DFT results

| Formula | Case | Theory | Remark | κ_Eck at 100 °C for the highest-lying TS | κ_Eck at 200 °C for the highest-lying TS | κ_Eck at 300 °C for the highest-lying TS | κ_Eck at 400 °C for the highest-lying TS |
|---|---|---|---|---|---|---|---|
| the gas-phase ligand exchange MoCp(CO)2(NO) + AlCl3 → MoCl(CO)2(NO) + AlCpCl2 | - | ωB97M-V//ωB97X-D3(BJ) | - | 1 | 1 | 1 | 1 |
| gas-phase reaction Ru(cyclo[CHCHCHCHN])(EtCp) + C6H5OH → Ru(OC6H5)(EtCp) + cyclo[CHCHCHCHNH] | second reactant: a molecular model of a phenolic hydroxyl; surface modeled: an oxidised carbon mask, or a resist | ωB97M-V//ωB97X-D3(BJ) | - | 1 | 1 | 1 | 1 |
| gas-phase silylation reaction SiH2Cl2 + SiHCl3 → SiHCl2SiCl3 + H2 | - | ωB97M-V//ωB97X-D3(BJ) | - | 3.1 | 1.9 | 1.5 | 1.3 |
| gas-phase abstraction Ir(MeCp)(chd) + OH → Ir(cyclo[C(CH2)CHCHCHCH])(chd) + H2O | chd: 1,3-cyclohexadiene | ωB97M-V//ωB97X-D3(BJ) | - | 1.1 | 1 | 1 | 1 |
| the gas-phase abstraction MoF6 + H → MoF5 + HF | - | ωB97M-V//ωB97X-D3(BJ) | - | 5.3 | 2.7 | 1.9 | 1.6 |
| the gas-phase reaction HfCpCl3 + SiF(OSiH3)3 → HfCpCl2F + SiCl(OSiH3)3 | second reactant: a molecular model of a fluoride; surface modeled: silica | ωB97M-V//ωB97X-D3(BJ) | another of the model's groups binds in the highest saddle, which may lie too low | 1 | 1 | 1 | 1 |
| homogeneous gas reaction in which NbF5 and AlH3 swap ligands to yield NbHF4 and AlH2F | - | ωB97M-V//ωB97X-D3(BJ) | - | 1 | 1 | 1 | 1 |
| homogeneous gas reaction in which TiI4 and SiCl4 swap ligands to yield TiClI3 and SiCl3I | - | ωB97M-V//ωB97X-D3(BJ) | - | 1 | 1 | 1 | 1 |
| gas-phase reaction TiCl4 + C6H5OH → Ti(OC6H5)Cl3 + HCl | second reactant: a molecular model of a phenolic hydroxyl; surface modeled: an oxidised carbon mask, or a resist | ωB97M-V//ωB97X-D3(BJ) | - | 1.7 | 1.4 | 1.3 | 1.2 |
| the gas-phase protolysis MoCp(CO)2(NO) + N2H4 → Mo(NH2NH)(CO)2(NO) + CpH | - | ωB97M-V//ωB97X-D3(BJ) | - | 1 | 1 | 1 | 1 |
| gas-phase reaction MoO2Br2 + Si(CH3)(OSiH3)3 → MoO2(CH3)Br + SiBr(OSiH3)3 | second reactant: a molecular model of a methyl; surface modeled: a low-k organosilicate | ωB97M-V//ωB97X-D3(BJ) (ωB97X-V for some structures) | another of the model's groups binds in the highest saddle, which may lie too low | 1 | 1 | 1 | 1 |
| homogeneous gas reaction in which IrH(CO)4 and SiH2Cl2 swap ligands to yield IrCl(CO)4 and SiH3Cl | - | ωB97M-V//ωB97X-D3(BJ) | - | 1 | 1 | 1 | 1 |
| homogeneous gas reaction in which MoO2Br2 and Al(C2H5)3 swap ligands to yield MoO2(C2H5)Br and Al(C2H5)2Br | - | ωB97M-V//ωB97X-D3(BJ) | - | 1 | 1 | 1 | 1 |
| the gas-phase protolysis Ir(MeCp)(chd) + HCOOH → Ir(HCOO)(chd) + MeCpH | MeCpH: 1-methylcyclopentadiene, chd: 1,3-cyclohexadiene | ωB97M-V//ωB97X-D3(BJ) | - | 4.1 | 2.4 | 1.9 | 1.6 |
| the gas-phase abstraction NbCl5 + H → NbCl4 + HCl | - | ωB97M-V//ωB97X-D3(BJ) | - | 1.9 | 1.5 | 1.3 | 1.2 |
| gas-phase silylation Ti(N(CH3)2)2Cl2 + SiH4 → Ti(N(CH3)2)2(SiH3)Cl + HCl | - | ωB97M-V//ωB97X-D3(BJ) | - | 1 | 1 | 1 | 1 |